## CH<sub>2</sub>CHCHCH<sub>2</sub>/Ru(10-15) adsorption system
rev-vdW-DF2 results
closest C(ads)–Ru(surf) contact: 2.12 Å
d<sub>max</sub>(C-C) within the adsorbate: 1.45 Å